Simulation summary

## Fr2RuCl6 (space group Fm-3m)
r2SCAN+rVV10 results
magnetization: 0.086 T

## Ti4Ir5Cu (space group P4/mmm), 193Ir Mössbauer spectrum
DFT (r2SCAN) results
mean isomer shift δ with respect to metallic iridium: 1.00 mm/s

## orthorhombic Rh<sub>3</sub>PdSi<sub>2</sub> (space group Pmc2<sub>1</sub>, orthorhombic)
DFT (r2SCAN) results
ε<sub>2</sub> at 3 eV excluding the intraband (Drude) term: 12
ε<sub>2</sub> at 5 eV excluding the intraband (Drude) term: 7.6

## tetragonal Ti<sub>2</sub>FeIr<sub>2</sub>CuGa<sub>2</sub> (space group P-4m2, tetragonal)
DFT (r2SCAN) results
shear modulus: 62.1 GPa
modulus of elasticity: 168 GPa
Poisson's ratio ν: 0.35
volumetric mass density: 11.1 g/cm^3
bulk modulus under hydrostatic loading: 189 GPa
elastic anisotropy index Aᵁ: 2.9

## tetragonal GaCrCl<sub>2</sub>F (space group P4/mmm, tetragonal)
r2SCAN+U results
principal EFG component V<sub>zz</sub> at the Ga site: 0.39 ×10²¹ V/m²
gallium electric field gradient (EFG) asymmetry parameter: 0.46
abs(C<sub>Q</sub>) for Ga: 1.61 MHz
highest Ga NQR frequency: 0.831 MHz
principal EFG component V<sub>zz</sub> at the Cr site: 6.09 ×10²¹ V/m²
chromium electric field gradient (EFG) asymmetry parameter: 0.19

## monoclinic Sr<sub>2</sub>Ir<sub>3</sub>Al<sub>9</sub> (space group C2/c, monoclinic)
DFT (r2SCAN) results
principal EFG component V<sub>zz</sub> at the Sr site: -1.70 ×10²¹ V/m²
strontium electric field gradient (EFG) asymmetry parameter: 0.41
abs(C<sub>Q</sub>) for Sr: 12.5 MHz
highest Sr NQR frequency: 2.06 MHz

## Ti2AgSn (space group P4/mmm)
DFT (r2SCAN) results
average volume per atom: 18.2 Å³ per atom

## rhombohedral InAl(BO<sub>3</sub>)<sub>2</sub> (space group R-3, rhombohedral)
DFT (r2SCAN) results
m* of holes parallel to the (001) plane: 2.9 m0
hole mass parallel to the c-axis: 4.5 m0

## Hf4C2S (space group R-3m)
DFT (r2SCAN) results
ε<sub>2</sub> at 0.5 eV excluding the intraband (Drude) term: 11
ε<sub>2</sub> at 0.75 eV excluding the intraband (Drude) term: 14
ε<sub>2</sub> at 1 eV excluding the intraband (Drude) term: 35
ε<sub>2</sub> at 1.25 eV excluding the intraband (Drude) term: 31
ε<sub>2</sub> at 1.5 eV excluding the intraband (Drude) term: 28
ε<sub>2</sub> at 2 eV excluding the intraband (Drude) term: 14

## CuZnP (space group P3m1)
DFT (r2SCAN) results
Cu 3d orbital occupancy per atom: 9.7
occupied Cu 3d band center relative to the Fermi level: -3.72 eV
Zn 3d orbital occupancy per atom: 10
occupied Zn 3d band center relative to the Fermi level: -8.12 eV
P 3p orbital occupancy per atom: 4.5
occupied P 3p band center relative to the Fermi level: -4.21 eV

## triclinic Zr<sub>7</sub>O<sub>11</sub>N<sub>2</sub> (space group P1, triclinic)
DFT (r2SCAN) results
first-neighbor distance r(Zr–O): 2.01 angstrom
first-neighbor distance r(Zr–N): 2.09 angstrom

## trigonal InRu<sub>2</sub>O<sub>6</sub> (space group P-3m1, trigonal)
hybrid DFT (HSE06) results
theoretical minimum direct band gap: 1.04 eV